PBEsol gives the yttrium platinum selenide Y<sub>5</sub>PtSe<sub>4</sub> in I4/mmm a C<sub>44</sub> of 26.03 GPa, a Poisson's ratio (Voigt–Reuss–Hill average) of 0.298, a longitudinal wave velocity of the polycrystalline aggregate of 4.464 km/s, a transverse acoustic velocity v<sub>T</sub> in polycrystalline form of 2.395 km/s and an elastic Debye temperature θ<sub>D</sub> of 278.9 K. MS0 gives the (110) surface plane of gallium aluminum antimonide GaAlSb<sub>2</sub> in I-42d (8.7 Å film) an electron affinity (EA) of 4.0 eV.